Simulation summary

SCAN run on BiNbO₄ (space group C2/c, monoclinic) finished: directionally averaged hole effective mass (harmonic mean) = 0.724 m₀
DFT (LDA) run on ZnHfN₂ (space group I4̄2d, tetragonal) finished: directionally averaged hole effective mass (harmonic mean) = 1.357 m₀
DFT (LDA) run on Cd₂Zn₃S₃Se₂ (space group R3m, rhombohedral) finished: directionally averaged hole effective mass (harmonic mean) = 0.240 m₀
TASK run on Hg₂Zn₄S₅Se (space group R3m, rhombohedral) finished: directionally averaged hole effective mass (harmonic mean) = 0.501 m₀
TM run on Zr2TiSiO8 (space group Imm2) finished: directionally averaged hole effective mass (harmonic mean) = 1.780 m₀
TASK run on Mg₂BeHg₃Se₃Te₃ (space group Cm, monoclinic) finished: directionally averaged hole effective mass (harmonic mean) = 0.273 m₀
r2SCAN+D4 run on ZnIn₂Se₄ (space group P4̄2m, tetragonal) finished: directionally averaged hole effective mass (harmonic mean) = 0.340 m₀
DFT-PBEsol run on SrZrSi2O7 (space group C2) finished: directionally averaged hole effective mass (harmonic mean) = 2.569 m₀, arithmetic mean of the Voigt and Reuss shear moduli = 59.85 GPa, Hill Young's modulus EH = 156.4 GPa, ν (Hill average) = 0.307, polycrystalline P-wave velocity = 7.261 km s⁻¹